DFT results

At the RPBE//rev-vdW-DF2 level, 1,5-cyclooctadiene ligand loss from CuO(cod)* on Cu(111), leaving CuO* and cod* on the surface (cod: 1,5-cyclooctadiene) (remark: this method puts whole depositions too far uphill) shows a reaction energy for separately adsorbed reactants and products of 1.11 eV.
According to LAK on r²SCAN geometries, an O atom (bonded to 3 In and 1 Zn; 3.13 Å from the defect) at an O vacancy with one H 3.6 Å away (charge -1; as H on metal; the missing O was bonded to 3 In and 1 Zn; the metals nearest to the vacant site are In at 1.7 Å, In at 2.0 Å, In at 2.3 Å, In at 3.5 Å and In at 3.9 Å) in amorphous In-Ga-Zn oxide (In:Ga:Zn = 10:1:1) (remark: such values missed their lab check; a learned potential made the glass; it may ionize in a larger cell; metals trap two of the electrons, and in HSE06 such forms are almost never as stable as charge +1; the sign means little, as η is near 1) has a ¹⁷O quadrupolar coupling constant C_Q of -2.19 MHz.
According to r²SCAN+rVV10 on rescaled r²SCAN geometries, He trapped at a vacancy of Al in NbAl3 in I4/mmm (the lowest of the inequivalent Al sites) (remark: not checked against measurements) has a log10 of the vacancy concentration per host atom required to trap 50% of the He at 100 °C of -33.8, a log10 of the vacancy concentration per host atom required to trap 50% of the He at 400 °C of -19.2 and a log10 of the vacancy concentration per host atom required to trap 50% of the He at 800 °C of -12.4.
According to r²SCAN with a full core hole, an O atom (neighbours Zn at 1.87 Å (which has 4 O), Zn at 1.91 Å (4 O), Zn at 1.92 Å (4 O)) in amorphous indium gallium zinc oxide with an atomic ratio of In:Ga:Zn = 1:3:6 (quenched sample no. 7, free of defects, convolved with a 1 eV broadening function, energies calibrated on the observed peak of ZnO) (remark: such values missed their lab check; a learned potential made the glass) has a photon energy at which the O K-edge absorption cross section first reaches 0.25 Mb of 531.56 eV, an O K-edge absorption centroid position in the 528–548 eV window of 538.64 eV, a photon energy of the 1st of 6 absorption maxima at the oxygen K edge of 533.4 eV, an O K-edge NEXAFS peak energy (2nd peak out of 6) of 536.2 eV, an E<sub>peak</sub> (O K-edge absorption, peak 3 of 6) of 537.9 eV and an E<sub>peak</sub> (O K-edge XAS, peak 4 of 6) of 540.0 eV.